Compound, Space group, System, Method, Remark, Surface energy [J/m2]
YScMn2CSi2(010) surface, Cm, 5.5 Å film, r2SCAN+rVV10, -, 2.18
Sc2Ag3Ga2, Cmmm, "(100) surface, 10.3 Å film", HSE06, doubtful: it includes the strain energy of another functional's geometry, 1.09
Sc2FeC2, C2/m, "(001) surface, 10.8 Å film", r2SCAN+rVV10, doubtful: it includes the strain energy of another functional's geometry, 2.40
Hf6Zr2N(111) surface, Fm-3m, 20.6 Å film, r2SCAN+SOC, doubtful: it includes the strain energy of another functional's geometry, 1.89
SrPb4Se5(010) surface, Immm, 12.2 Å film, PBEsol, -, 0.27
Ti3Rh2Pt2, C2/m, "(001) surface, 12.6 Å film", PBEsol, -, 2.27
Nb4SnC2S(11-20) surface, P-6m2, 8.1 Å film, PET-OMat-S (machine-learned potential), -, 1.94
TaAgS2(10-10) surface, P6_3/mmc, 8.5 Å film, PBEsol, -, 1.11
ordered Mg0.5Cd0.5S0.75Te0.25(11-20) surface, P3m1, 8.4 Å film, HSE06, -, 0.31
Hf2AlC MAX phase(10-10) surface, P6_3/mmc, 14.0 Å film, HSE06, doubtful: it includes the strain energy of another functional's geometry, 2.65
ScZn2Ga2(100) surface, I4/mmm, 7.8 Å film, LDA, doubtful: it includes the strain energy of another functional's geometry, 1.53
La2NSeF(110) surface, C2/m, 7.6 Å film, HISS, doubtful: it includes the strain energy of another functional's geometry, 1.09
BaPd2Au(10-10) surface, R-3m, 6.7 Å film, PET-OMat-S (machine-learned potential), -, 0.90
disilicon carbide(100) surface, I-4m2, 9.7 Å film, PBEsol, -, 1.40
ordered Pb2CdSe2.5Te0.5(10-10) surface, P-3m1, 11.0 Å film, LAK, doubtful: it includes the strain energy of another functional's geometry, 0.33
Pd8AuIn2(001) surface, Immm, 6.0 Å film, HISS, doubtful: it includes the strain energy of another functional's geometry, 1.48
Ta5Mo4Pt(110) surface, P4/mmm, 6.8 Å film, vdW-DF3-opt2, doubtful: it includes the strain energy of another functional's geometry, 2.88
Ge5Si4C, R3m, "(11-20) surface, 3.8 Å film", PET-OMat-S (machine-learned potential), -, 0.63
NaMgSb, P4/nmm, "(001) surface, 7.6 Å film", r²SCAN, -, 0.25
NiCuAl(010) surface, Cmcm, 17.6 Å film, SevenNet-l3i5 (machine-learned potential), -, 1.80
MgRuAs(10-10) surface, P-62m, 17.3 Å film, HSE12, doubtful: it includes the strain energy of another functional's geometry, 1.58
Ni4Au2Sn7(100) surface, C2/m, 19.7 Å film, r²SCAN, -, 0.91
Sc5HfZn6, Cmmm, "(010) surface, 14.0 Å film", PBEsol, -, 1.49
Ti4CuGaN2, P-6m2, "(11-20) surface, 7.4 Å film", LDA, doubtful: it includes the strain energy of another functional's geometry, 2.37